We ran optB88-vdW//r2SCAN+rVV10 on the reaction O-H* + MoO2Cl2 → O-MoO2Cl* + HCl at a full inhibitor layer of bis(dimethylamino)dimethylsilane (bound by SiMe2(NMe2)2 + H* → SiC4H12N* + C2H7N; 1.7 per nm²) on amorphous HfO2 with 6.7 OH per nm² (1.19 nm² cell) (remark: not checked against measurements; a structure isn't fully relaxed; from a constrained structure, not a true saddle; one patch of a glass that a learned potential made) and found that its ΔE‡ relative to the separated reactants is -0.90 eV, its energy barrier with respect to the adsorbed state is 0.75 eV and its ΔE$_{TS}$, inhibited minus uninhibited surface, each at its best site is 0.07 eV.
We ran transition-state theory on rev-vdW-DF2//r2SCAN+rVV10 on (2,4-dimethylpentadienyl)(ethylcyclopentadienyl)ruthenium adsorbed on a full inhibitor layer of acetic acid (bound by AcOH → C2H3O2* + ½ H2; 6.7 per nm²) on clean Cu(111) surface (1.48 nm² supercell, gas pressure 10 Pa) (remark: not checked against measurements; with estimated vibrations) and found that its log10(θ) at adsorption-desorption equilibrium for the intact molecule, 250 °C, reactions ignored is -12.2.
When dicarbonyl(cyclopentadienyl)cobalt adsorbed on a full inhibitor layer of (dimethylamino)trimethylsilane (bound by SiMe3(NMe2) + H* → SiC3H9* + C2H7N; 2.8 per nm²), less one molecule per cell, on amorphous SiO$_{2}$ with 4.1 OH/nm² (slab cell with a surface area of 1.45 nm²) is calculated with transition-state theory on ωB97M-V//r2SCAN+rVV10 (remark: not checked against measurements; one patch of a glass that a learned potential made; the slab has a lower form; with estimated vibrations), the Arrhenius desorption activation energy of the intact molecule at 250 °C is 0.57 eV, the log10 of the molecular desorption rate constant in s⁻¹ at 150 °C is 10.3, the log10 of the molecular desorption rate constant in s⁻¹ at 250 °C is 11.7 and the log10 of the molecular desorption rate constant in s⁻¹ at 350 °C is 12.5.
When the reaction Hf(MeCp)2Me2 → C14H19Hf* + H* (by C-H scission; Hf(MeCp)2Me2 = dimethylbis(methylcyclopentadienyl)hafnium) at a full inhibitor layer of acetylacetone (enol) (bound by Hacac → C5H7O2* + ½ H2; 2.7 per nm²) on clean W(110) surface (slab cell with a surface area of 1.48 nm²) is calculated with r2SCAN+rVV10 (remark: not checked against measurements; a product has no bond to the surface, and might desorb), the E(adsorbed products) − E(separated reactants) is 0.31 eV.
We ran r2SCAN+rVV10 on the reaction AlHMe2 → C2H6Al* + H* (by C-H scission, on the surface's metal atoms; AlHMe2 = hydridodimethylaluminium) at a full inhibitor layer of butanethiol (bound by BuSH → C4H9S* + ½ H2; 5.6 per nm²) on bare TiN(100) (1.78 nm² cell) (remark: not checked against measurements; other bonds change too; the inhibitors move aside, over an unknown barrier; the reference layer relaxed to a lower form) and found that its E(adsorbed products) − E(separated reactants) is 0.92 eV.
We ran transition-state theory on optB88-vdW//r2SCAN+rVV10 on bis(ethylcyclopentadienyl)ruthenium adsorbed on a full inhibitor layer of (dimethylamino)trimethylsilane (bound by SiMe3(NMe2) → SiC5H14N* + ½ H2; 2.2 per nm²) on clean Ru(10$\bar{1}$0) surface (slab cell with a surface area of 0.92 nm²) (remark: not checked against measurements; its electronic state is in doubt; r2SCAN+rVV10's magnetism here may be an artefact; with estimated vibrations) and found that its Arrhenius desorption activation energy of the intact molecule at 250 °C is 1.23 eV, its log10 of the molecular desorption rate constant in s⁻¹ at 150 °C is 3.6, its log10 of the molecular desorption rate constant in s⁻¹ at 250 °C is 6.4 and its log10 of the molecular desorption rate constant in s⁻¹ at 350 °C is 8.3.